Computed values

Crystal; Case; Functional; Remark; Isotropic ¹⁷⁷Hf hyperfine coupling a [MHz]; Axial ¹⁷⁷Hf hyperfine coupling b (A∥ = a + 2b) [MHz]
monoclinic hafnia; substitutional indium impurity at the hafnium site paired with an oxygen vacancy (In_Hf–V_O), charge 0, spin 1/2, on the O site with 3 Hf at a mean 2.08 Å, about C1 symmetry, nucleus: Hf with 6 O at 1.99 to 2.22 Å, 3.26 Å from the atom with the most spin; PBEsol on HSE06 geometries; "this charge is never the stable one; the isotropic part lacks core polarization"; 61.5; 5.23